Formula  Space group  Theory  Calculated bandgap energy [eV]
hafnium manganese oxide Hf2MnO3  P-62c  HSE03  0.00